DFT results

compound; symmetry; case; theory; remark; result
CaRh2In intermetallic; Fm-3m, No. 225; -; DFT (r2SCAN); -; "bare conduction-electron plasma energy Ep 5.01 eV; position of the lowest plasmon resonance 12.17 eV; solar absorptance αs (opaque) 42 %; luminous transmittance T_lum for a 10 nm thin film 27 %; average imaginary part of the interband relative permittivity (800–2500 nm) 27"
La2Ru12P7 (lanthanum ruthenium phosphide); P-6, No. 174; -; DFT (r2SCAN); -; "real part of the relative permittivity at 633 nm 7.6; ε2 at 633 nm 24"
W3Ga intermetallic; Pm-3n, No. 223; -; DFT (r2SCAN); -; "real part of the relative permittivity at 633 nm 7.6; ε2 at 633 nm 32"
BiInAl2S6; C2/c; -; DFT (r2SCAN); -; enthalpy of formation -0.9 eV per atom
Sc2Te3 (scandium telluride); P-1, No. 2; -; r2SCAN+rVV10; -; "electron effective mass m* along a direction tilted 9° from the reciprocal axis a* 0.45 m_0; effective mass of electrons at an angle of 4° to the crystallographic b axis 0.58 m_0; out-of-plane (⊥ ab) electron effective mass m* 5.0 m_0"
ZnC4N4H2S6; Pbcn, No. 60; -; r2SCAN+rVV10 shifted to the HSE06 gap; -; "long-wavelength index of refraction 2.07; high-frequency relative permittivity 4.27; real refractive index (589 nm) 2.17; long-wavelength birefringence 0.359; birefringence Δn at 589 nm 0.420; constringence 13"
Na3Fe3(PO4)4; C2/c, No. 15; -; r2SCAN+U; -; splitting between the top valence band and the next same-spin band 0.01 eV
Ag3Pd3Se8; R-3m; -; DFT (r2SCAN); -; "optical absorption per unit volume of a small spherical particle in water between 400 and 700 nm 21 μm²/μm³; optical absorption per unit volume of a small spherical particle in water between 700 and 1350 nm 7.1 μm²/μm³"
HfGe2; Fddd; -; DFT (r2SCAN); -; "smallest germanium–germanium separation d_min 2.70 Å; shortest Hf–Ge distance 2.73 Å"
AuGaAl intermetallic; F-43m, No. 216; 197Au Mössbauer spectrum; DFT (r2SCAN); -; electric quadrupole splitting at the gold nucleus 0.00 mm/s
TiRh4Zn2Si (titanium rhodium zinc silicide); P4/mmm, No. 123; -; DFT (r2SCAN); -; "wavelength of the dip in R(λ) 700 nm; minimum reflectance of the dip 48 %"
La3MgPd12 intermetallic; P4/mmm, No. 123; -; DFT (r2SCAN); -; "Im ε_inter at ħω = 0.5 eV 27; Im ε_inter at ħω = 0.75 eV 13; Im ε_inter at ħω = 1 eV 7.5; Im ε_inter at ħω = 1.25 eV 7.8; Im ε_inter at ħω = 1.5 eV 13; Im ε_inter at ħω = 2 eV 17"
Ca2FeAlO5 (calcium iron aluminum oxide); Ima2, No. 46; -; r2SCAN+U; -; "mh* (∥ c) 0.40 m_0; hole effective mass along [010] 0.57 m_0"
K3TaBr8 (potassium tantalum bromide); P6_3mc, No. 186; -; r2SCAN+rVV10; -; "avg. Bader vol. (K) 23.1 Å^3; avg. Bader vol. (Ta) 12.1 Å^3; avg. Bader vol. (Br) 38.6 Å^3"
La2AgCuO2Te2; P-4m2; -; DFT (r2SCAN); -; band gap Eg neglecting spin-orbit coupling (r2SCAN) 1.91 eV
Y3Ag4Al4; Immm; -; DFT (r2SCAN); -; "wavelength of the dip in R(λ) 420 nm; minimum reflectance of the dip 35 %"
Sc3GeN; Cmcm; -; DFT (r2SCAN); -; "real part of the relative permittivity at 633 nm 6.3; ε2 at 633 nm 13"
MgAl5 intermetallic; Amm2, No. 38; -; DFT (r2SCAN); -; "width of the energy range where the principal components of Re ε differ in sign 0.00 eV; average imaginary part of the interband relative permittivity (800–2500 nm) 94"
FrK2Au3Sb2 (francium potassium gold antimonide); R-3m, No. 166; -; hybrid DFT (HSE06); -; "computed direct band gap 1.44 eV; computed band gap including spin-orbit coupling 1.24 eV; computed minimum direct band gap with spin-orbit coupling 1.24 eV"
Pd8Si2P; C2/m; -; DFT (r2SCAN); metallic, and in good metals electrons carry most of the heat; "B/G 4.34; speed of longitudinal sound waves 4.87 km/s; shear sound velocity 2.04 km/s; vm 2.31 km/s; T_Debye 283 K; minimum lattice thermal conductivity κ_min 0.84 W m-1 K-1"
HgIr2O6 (mercury iridium oxide); C2/m, No. 12; -; hybrid DFT (HSE06); -; computed Eg 0.9 eV
KCrP2O7; P2_1/c, No. 14; -; r2SCAN+U shifted to the HSE06 gap; -; "direct absorption onset at α = 1 μm⁻¹ 5.30 eV; computed energy difference ΔE (absorption onset minus band gap) 0.00 eV; direct absorption onset at α = 10 μm⁻¹ 5.78 eV; α_direct at λ = 589 nm 0.00 per μm; ideal PCE at 0.5 μm absorber thickness (direct transitions only) 0.0 %"
usovite-type Ba2CaCoV2F14; -; -; r2SCAN+U shifted to the HSE06 gap; -; "n(589 nm) at 26° from c 1.54; refractive index at 589 nm for light polarized along b 1.55; principal refractive index at 589 nm (28° from a) 1.56"
BiNi2Te3 (bismuth nickel telluride); P-3m1, No. 164; -; r2SCAN+rVV10; -; "Im ε_inter at ħω = 3 eV 10; Im ε_inter at ħω = 5 eV 5.9"